Formula & Symmetry & Case & Functional & Remark & Result \\
\hline
orthorhombic SrTiSi2O7 & Cmcm & Sb at the Si position (Sb_{Si}), 1 in 8 & r²SCAN-L & doubtful: it includes the strain energy of another functional's geometry & substitution energy 6.13 eV \\
monoclinic Al2TaNbO8 & Cm & neutral Al vacancy (V_{Al}) (site 1 of 2), 36-atom cell & r²SCAN0 & - & computed gap between filled and empty levels 3.294 eV; net spin moment of the cell 3 μB; largest spin moment on one atom 0.795 μB \\
monoclinic MoNiB2 & P2_1/m & (110) facet, 11.6 Å film & DFT-r2SCAN & - & mean distance to the nearest neighbour 1.944 Å; distance between the film's outermost nuclei 10.95 Å; shortest distance between two atoms 1.702 Å \\
tetragonal FeAu4Zn3 & P4/mmm & - & DFT-r2SCAN & - & lattice constant a 2.995 Å; lattice constant c 13.86 Å; density 13.88 g/cm³; mean distance to the nearest neighbour 2.733 Å; mean distance from Fe to its 8 nearest neighbours 2.741 Å \\
cubic Bi5S8 & F-43m & neutral Bi vacancy (V_{Bi}) (6-fold site), 26-atom cell, Bi-rich & DFT-HSE06 & doubtful: it includes the strain energy of another functional's geometry & formation energy 4.04 eV \\
tetragonal TaNbIn & I4mm & Pb at the In position (Pb_{In}), 1 in 9 & mBEEF & doubtful: it includes the strain energy of another functional's geometry & substitution energy 0.29 eV \\
orthorhombic dihafnium nitride & Pnnm & (001) facet, 4.8 Å film & DFT-PBEsol & - & computed band gap 0.00 eV \\
cubic Ba2As & Fm-3m & neutral Ba vacancy (V_{Ba}), 24-atom cell, As-rich & r²SCAN+SOC & doubtful: it includes the strain energy of another functional's geometry & formation energy -0.88 eV \\
tetragonal CdSn4Se5 & I4 & neutral Se vacancy (V_{Se}) (next to 1 Cd and 5 Sn), 30-atom cell & rev-vdW-DF2 & - & computed gap between filled and empty levels 0.174 eV \\
Ge6SSeTe4 & Pm & neutral Se interstitial, 24-atom cell, from the pure elements & DFT-r2SCAN & - & formation energy 1.20 eV \\
monoclinic La2AgP2O & C2/m & - & DFT-HSE06 & - & computed widest gap near the Fermi level 0.591 eV; computed gap between filled and empty levels 0.591 eV \\
Ba2SrCl6 & P-62m & S substituting for Cl (12-fold site), 8.33% S & DD-r²SCANH & doubtful & computed widest gap near the Fermi level 3.757 eV \\
rhombohedral CdHg3S2Te2 & R3m & (11-20) facet, 6.6 Å film & DFT-PBEsol & - & surface energy 0.20 J/m² \\
orthorhombic potassium metaniobate & Amm2 & Ge at the Nb position (Ge_{Nb}), 1 in 8 & AM05 & doubtful: it includes the strain energy of another functional's geometry & substitution energy 5.87 eV \\
monoclinic Ru3Pt2Ni & Cm & (010) facet, 4.1 Å film & HSE03 & doubtful: it includes the strain energy of another functional's geometry & surface energy 2.22 J/m² \\
tetragonal Rh4Zn2SnSi & P4/mmm & Sb at the Sn position (Sb_{Sn}), 1 in 4 & DFT-PBEsol & - & substitution energy 0.54 eV \\
tetragonal MgTi2Pt2CuZn2 & P-4m2 & neutral Cu-on-Ti antisite (Cu_{Ti}), 32-atom cell, from the pure elements & DFT-r2SCAN & - & formation energy 1.25 eV \\
monoclinic gallium orthotantalate & C2/m & (100) facet, 18.0 Å film & HSE03 & - & electron affinity 2.54 eV \\
Hg3SSe2 & Cc & (010) surface, 19.3 Å film & HSEsol & - & computed smallest direct gap 0.567 eV \\
tetragonal Ta3W & P4/mmm & Mo at the W position (Mo_{W}), 1 in 8 & DFT-PBEsol & - & density of states within about 0.4 eV of the Fermi level 1.064 states/eV per atom \\
tetragonal NaAlSe2 & I4/mcm & (100) facet, 15.1 Å film & DFT-HSE06 & - & mean distance to the nearest neighbour 2.590 Å; distance between the film's outermost nuclei 14.24 Å; shortest distance between two atoms 2.403 Å \\
ZrIrGa5 & P4/mmm & neutral Ir vacancy, 28-atom cell & DFT-r2SCAN & - & density of states within about 0.4 eV of the Fermi level 0.336 states/eV per atom \\
orthorhombic Sc2GaAlAs4 & Amm2 & - & DFT-PBEsol & - & volume 25.3 Å³ per atom \\
cubic Cs2AgIrCl6 & Fm-3m & neutral Cs vacancy (V_{Cs}), 30-atom cell & SCAN0 & - & computed widest gap near the Fermi level 2.083 eV; computed gap between filled and empty levels 0.000 eV; net spin moment of the cell 1 μB; largest spin moment on one atom 0.311 μB \\